Computed values

crystal	space group	theory	result
Sc4Hf4Zr	C2/m	r2SCAN	3d orbital population per Sc atom (occupied states) 1.8; barycentre of the filled part of the Sc 3d band referenced to the Fermi energy -0.97 eV; 5d orbital population per Hf atom (occupied states) 3.1; barycentre of the filled part of the Hf 5d band referenced to the Fermi energy -1.26 eV; 4d orbital population per Zr atom (occupied states) 3.1; barycentre of the filled part of the Zr 4d band referenced to the Fermi energy -1.46 eV
Nb$_{12}$Sn$_{3}$As	Pmmm	r2SCAN	4s orbital population per As atom (occupied states) 1.5; barycentre of the filled part of the As 4s band referenced to the Fermi energy -11.97 eV; 4p orbital population per As atom (occupied states) 3.5; barycentre of the filled part of the As 4p band referenced to the Fermi energy -4.36 eV
Eu$_{3}$Au	Pnma	r2SCAN	5d orbital population per Eu atom (occupied states) 1.5; barycentre of the filled part of the Eu 5d band referenced to the Fermi energy -1.54 eV; 4f orbital population per Eu atom (occupied states) 6.9; barycentre of the filled part of the Eu 4f band referenced to the Fermi energy -0.53 eV; 5d orbital population per Au atom (occupied states) 9.6; barycentre of the filled part of the Au 5d band referenced to the Fermi energy -4.93 eV
Li$_{2}$SbAsS$_{4}$	Imma	r2SCAN	3p orbital population per S atom (occupied states) 4.8; normalized first moment of the occupied S 3p projected density of states about the VBM -3.00 eV